Calculated properties

## Si-face 3C-SiC(111) terminated with 2/3 Cl and 1/3 F under +2.5% strain
Our DFT code (LDA) results
remark: counted from the hydrogen-terminated face
surface stress increment: -1.12 N/m

## 3C-SiC(111) Si face with a mixed CN/Cl (2:1) termination at a strain of −3%
VASP (PBE) results
remark: counted from the hydrogen-terminated face
surface stress increment: -4.53 N/m

## +2% strained Si(111) with a mixed 2:1 H/SH termination
Our DFT code (LDA) results
remark: counted from the hydrogen-terminated face
surface stress increment: 0.135 N/m

## iodine on the Si(111) surface strained by −1%
VASP (PBE) results
remark: counted from the hydrogen-terminated face
surface stress increment: -2.59 N/m

## CH3 on Si(111) at +3% strain
Our DFT code (LDA) results
remark: counted from the hydrogen-terminated face
surface stress increment: 0.289 N/m

## slab of Ge(111) (surface site fractions ⅔ F and ⅓ As, lattice strain +3%)
DFT (PBEsol) results
remark: counted from the hydrogen-terminated face
surface stress increment: 0.216 N/m

## (111) diamond face strained by −3% with hydrogen on two thirds of its sites and OH on the rest
DFT (PBEsol) results
remark: counted from the hydrogen-terminated face
surface stress increment: -0.429 N/m

## ⅔ H + ⅓ Br on diamond (111) at −1.5% strain
Our DFT code (LDA) results
remark: counted from the hydrogen-terminated face
surface stress increment: -0.858 N/m

## 3C-SiC(111) Si face with a mixed CN/Sb (2:1) termination at a strain of +2.5%
VASP (PBE) results
remark: counted from the hydrogen-terminated face
surface stress increment: -5.18 N/m

## equimolar monolayer of CF3, hydrogen and phosphorus on the silicon (111) surface under a strain of +0.5%
DFT (PBEsol) results
remark: counted from the hydrogen-terminated face
surface stress increment: 1.85 N/m

## Ge(111) with mixed As/CN/P termination (1/3 ML each) under +0.5% strain
DFT (PBEsol) results
remark: counted from the hydrogen-terminated face
surface stress increment: 2.18 N/m